Computed values

[DFT (PBE)] TiSiC2 (P3m1, no. 156), indium replacing silicon (In_Si) (site 3 of 3), 16.7% In (remark: doubtful): cell spin magnetic moment = 0.061 μB, max. atomic spin moment ms = 0.018 μB
[r2SCAN meta-GGA] CdZnSeTe (R3m, no. 160), aluminum replacing zinc (Al_Zn), 25% Al (remark: doubtful): cell spin magnetic moment = 0.177 μB, max. atomic spin moment ms = 0.019 μB